## ordered W0.5Mo0.5Pt (space group Pmmm, No. 47)
PBEsol results
bulk modulus: 314 GPa

## C6Ca2MgN6O6 (space group R-3, No. 148)
PBEsol results
bulk modulus: 72 GPa

## CdCu2S2Se2Sn (space group Fmm2, No. 42)
PBEsol results
bulk modulus: 68 GPa

## ordered In0.2Al0.8P (space group R3m, No. 160)
PBEsol results
bulk modulus: 82 GPa

## BaEu4Mg (space group P4/mmm, No. 123)
PET-OMat-S (machine-learned potential) results
bulk modulus: 11 GPa

## K2ZnSiS4 (space group I-4)
PET-OMAD-S (machine-learned potential) results
bulk modulus: 32 GPa

## Ba4S5Se3Si2 (space group P1, No. 1)
PBEsol results
bulk modulus: 30 GPa

## Al7As2Sb5 (space group R3m, No. 160)
PET-OMAD-S (machine-learned potential) results
bulk modulus: 54 GPa